gas-phase reaction SiCpF3 → SiF3 + Cp by PBE0-D3(BJ) -> shortest Si-C distance to the leaving ligand in the reactant 1.853 Å, longest Si-C distance to the leaving ligand in the reactant 3.522 Å, total Wiberg-Mayer bond order to the leaving ligand 0.89, relaxed force constant of the bond that breaks 293 N/m, Bader charge on the leaving ligand in the reactant -0.66 e, electronic dissociation energy to unrelaxed fragments 403 kJ/mol